Calculated properties

vitreous Y$_2$Si$_2$O$_7$, reaction Y-O + NH3 → Y-NH2 + H-O of one molecule with one Y-O bond, at one 2.26 Å bond picked for a low transition state and for a low product, with the attacked Y bonded to 8 O, and the leaving O to 1 Si and 2 Y at angles of 98° and 141° to the bond, before the molecule comes; r2SCAN+rVV10 (remark: a learned potential made the glass); attacked-Y Bader charge: 2.32 e; leaving O Bader charge: -1.56 e